{"formula": "fluorinated (0001)-oriented alpha-phase Al₂O₃, fluorine areal density 15.3×10¹⁴ cm⁻²", "case": "ligand transfer F* + AlCl(CH3)2 → CH3* + AlFCl(CH3), which hands CH3 to a top Al atom (originally bonded to 3 O and 3 F), 1.37 nm² cell", "xc": "HSE06-D3(BJ)//r²SCAN+rVV10", "remark": "r2SCAN+rVV10 missed its lab check on barriers; a surface atom is also pulled from its site; the product has a lower form", "overall activation barrier including product desorption (maximum energy increase from any state to a subsequent one) [eV]": 2.76}
{"formula": "amorphous indium gallium zinc oxide with an atomic ratio of In:Ga:Zn = 3:1:1", "case": "In atom (neighbours O at 2.07, 2.07, 2.16, 2.19 and 2.37 Å; nearest metal In at 3.32 Å; 2.62 Å from the defect) at an O vacancy (charge +1; the missing O was bonded to 4 In; nearest metals In at 2.1 Å, In at 2.2 Å, In at 2.6 Å, In at 2.6 Å and In at 3.7 Å)", "xc": "LAK on r²SCAN geometries", "remark": "a learned potential made the glass; the structure isn't a minimum in HSE06; it may ionize in a larger cell; this form is never the stable one in HSE06", "l = 0 component of the spin population in the atom's PAW augmentation sphere [electrons]": 0.003, "np↑ − np↓ within the atomic PAW sphere [electrons]": -0.001, "l = 2 spin population in the atom's PAW augmentation sphere [electrons]": 0.001}
{"formula": "reaction cyclo[CH2CH2CH2CHCH2CH2CHCH]* → cod* + H* on Si-terminated PtSi(011) (axes b < a < c)", "case": "cod: 1,5-cyclooctadiene", "xc": "r²SCAN+rVV10//rev-vdW-DF2", "remark": "not checked against measurements", "reaction energy relative to isolated adsorbed species, without coadsorbate interactions [eV]": 0.16}
{"formula": "MoCl₅ on Mo(321)", "xc": "rev-vdW-DF2", "remark": "some starts fell apart, so it may be short-lived", "shortest adsorbate-surface Mo-Mo bond length [Å]": 2.67, "d_min(Cl–Mo), adsorbate Cl to surface Mo [Å]": 2.41, "d_max(Mo-Cl) within the adsorbate [Å]": 2.58}